Computed values

[r2SCAN+D3(BJ)] Sc6Se5Sn (C2/m), neutral Sn antisite on the Se site (site 1 of 3), 36-site supercell, all Δμ = 0 relative to the elemental phases (remark: doubtful: it includes the strain energy of another functional's geometry): formation enthalpy = 2.16 eV
[WC] Ba2MoO6W (Fm-3m): net magnetization = 0.12 μB/atom
[PBEsol+SOC] Co2Ga2Sr (P4/nmm), (100) facet, 4.2 Å thick film: net magnetization = 0.24 μB/atom
[GGA-PBEsol] Cd3S2Te2Zn (P3m1), neutral Cd antisite on the Te site (next to 4 Cd), 32-site supercell, all Δμ = 0 relative to the elemental phases: formation enthalpy = 2.56 eV